Compound & Symmetry & System & Theory & DOS within ~0.4 eV of E$_F$ [states/eV per atom] \\
\hline
cubic AuInSb & F-43m, no. 216 & - & r2SCAN & 0.495 \\
Al & P31m & neutral Al vacancy (site 1 of 4), 54-atom cell & HSEsol & 0.391 \\